According to r²SCAN+D3(BJ), La2C2SO [Cm] (remark: doubtful: it includes the strain energy of another functional's geometry) has an energy of mixing from LaCO and LaCS in the C2/m structure of 143.3 meV/atom.